Simulation summary

LiYHf2O6 in P4/mmm, #123 / MACE-MPA-0 (machine-learned potential) / E_f -3.26 eV/atom